DFT (r2SCAN) predicts that BiSc4PTe2 (space group P2/m) has an interband contribution to ε_2 at 0.5 eV of 8.1, an interband contribution to ε_2 at 0.75 eV of 5.1, an interband contribution to ε_2 at 1 eV of 8.2, an interband contribution to ε_2 at 1.25 eV of 12, an interband contribution to ε_2 at 1.5 eV of 11 and an interband contribution to ε_2 at 2 eV of 9.6.

DFT (r2SCAN) predicts that Ag4Se2S (space group C2/m) has a shortest Se–Se bond length of 2.49 angstrom and a closest Ag–S contact distance of 2.53 angstrom.

GW (G0W0 from r²SCAN) gives MnS2O6F2 (space group P-3) a calculated energy gap of 7.80 eV.

DFT (r2SCAN) predicts that NiFeTa (space group Imma) has a Ta 5d electron count per atom (filled states) of 4.1, an occupied Ta 5d band center relative to the Fermi level of -2.59 eV, a Fe 3d electron count per atom (filled states) of 6.7, an occupied Fe 3d band center relative to the Fermi level of -2.87 eV, a Ni 3d electron count per atom (filled states) of 8.8 and an occupied Ni 3d band center relative to the Fermi level of -2.58 eV.